Crystal	Symmetry	Case	Method	Remark	Result
CuAl(100) surface	C2/m	terminated by Cu over Al	r²SCAN	-	outer atoms move out from slab middle (Cu) -0.03 Å
InSCl	P2_1/c	-	r2SCAN+rVV10	-	layer thickness between outermost nuclei 3.06 Å; layer spacing in the crystal 5.95 Å; shortest contact between layers 3.70 Å
InGa7As8	F-43m	-	r²SCAN	-	calculated band gap 0.68 eV
Mg2ZnSb2(01-11) surface	P3m1	terminated by Sb over Mg, from the bulk band edges	HSE06	-	electron affinity 4.44 eV
SnNb5Se8(201) surface	C2/m	terminated by half a layer of Sn over Se	r²SCAN	-	outer atoms move out from slab middle (Sn) -0.80 Å
AmS2Br2	C2/m	-	HSE06	-	calculated layer band gap 0.95 eV
Sr3CaO4	Cmmm	missing oxygen atom, site 4i at 0 0.26 0, in the growth that favours it most	r2SCAN with HSE06 band edges	further charges may be stable	formation energy with Fermi level at valence band top (charge +2) -5.23 eV; formation energy with Fermi level at valence band top (charge +1) -2.90 eV; formation energy with Fermi level at valence band top (charge 0) 1.13 eV
CsC8(0001) surface	P6_222	terminated by half a layer of Cs over 8 C	r²SCAN	-	work function 1.99 eV
C8H11NO7	P-1	(01-1) surface, ending in H over O, half a plane of H, half a plane of H, H, NHO, H2O and H3O	r2SCAN+rVV10	-	outer atoms move out from slab middle (H) -0.89 Å
Ba3ZrS5	I4/mcm	(110) surface, ending in BaS2 over Ba2Zr2S4, from the bulk band edges	r2SCAN+rVV10	-	electron affinity 2.76 eV
c-In2O3	-	zinc substituting for indium, site 24d at 0.28 0 0.25, in the growth that favours it most	r2SCAN with HSE06 band edges	-	formation energy with Fermi level at valence band top (charge +2) 0.53 eV; formation energy with Fermi level at valence band top (charge +1) 1.07 eV; formation energy with Fermi level at valence band top (charge 0) 1.92 eV; formation energy with Fermi level at valence band top (charge -1) 3.20 eV
Ge0.933Mg0.067Te	R3m	random mixed crystal	r2SCAN+rVV10	-	formation energy -0.10 eV per atom